Simulation summary

Calculations on IrF₆ adsorbed on (110)-oriented, Al/Ir-terminated IrAl after predeposition of 3.9 Al atoms per nm² (supercell area of 1.02 nm²) with rev-vdW-DF2 (remark: an adsorbed state may be short-lived; it may split as it lands) yield a shortest bond from adsorbate Ir to surface Al of 2.66 Å, a shortest bond from adsorbate F to surface Al of 1.77 Å and a longest Ir-F bond length within the adsorbate of 2.16 Å.